Calculated properties

With r²SCAN+rVV10, we obtain for K2CuVO5 (P21/m) a magnetic moment of 0.00 μ_B/atom.

Calculations on calcium hydride fluoride (Pnma, orthorhombic) (gap: HSE06, wavelength: 589, thickness: 500) with r²SCAN+rVV10 with independent particles and HSE06's gap, at 589 nm yield a refractive index at 589 nm (for photon energies below the direct gap) of 1.73 and a Δn at 589 nm (for hν < direct Eg) of 0.014.

With G0W0@r²SCAN, we obtain for NaLi2TaO4 (C2/m, monoclinic) a smallest direct quasiparticle gap from G0W0 on top of r2SCAN of 6.03 eV and an offset of the smallest direct gap above the band gap in G0W0 starting from r2SCAN of 0.18 eV.

Calculations on WNi3Si4 (R3, rhombohedral) with DFT-r2SCAN yield a mass density of 8.08 g/cc, an E_hull (compound itself excluded from the hull) of 137 meV per atom, a cohesion energy of 5.37 eV atom⁻¹ and a density of states at the Fermi energy of 0.27 per eV per atom.

Calculations on MoTe2O7 (P21/c) with r²SCAN, of the electrons alone, at long wavelengths yield an index of refraction of 2.096 and an optical anisotropy Δn of 0.137.

Calculations on ZrAuIn (F-43m, cubic) with DFT-r2SCAN yield an atomic volume of 22.5 Å^3/atom.

With r²SCAN, of the electrons alone, at long wavelengths, we obtain for IrSbTe (P2_13, cubic) an optical anisotropy Δn of 0.000 and an index of refraction of 4.207.

With r²SCAN, from the optical spectrum, we obtain for CaNiSi (Pnma, orthorhombic) a free-carrier plasma frequency ωp of 3.64 eV.

With DFT-r2SCAN, we obtain for bismuth telluride (P-3m1, trigonal) an electronic part of the relative permittivity (εel) of 19.90. In the lab, Bi2Te3 (R-3m) shows an electronic permittivity of 85 (in the basal plane).

Calculations on RbNa2B3O6 (C2/c) with DFT-r2SCAN yield a mass density of 2.76 g/cc, an E_hull (compound itself excluded from the hull) of 33 meV per atom and a cohesion energy of 5.61 eV atom⁻¹.

With DFT-r2SCAN, we obtain for MgMo2Si4 (I4/mmm, tetragonal) a computed energy gap of 0.00 eV.

With DFT-PBEsol, we obtain for Sb5Te4 (C2/m) (wavelength: 633, thickness: 10) an average C_abs/V of a small sphere in water (λ = 400–700 nm) of 8.3 μm² per μm³, an average C_abs/V of a small sphere in water (λ = 700–1350 nm) of 2.2 μm² per μm³ and an imaginary part of the interband dielectric function averaged over 800–2500 nm of 67.0.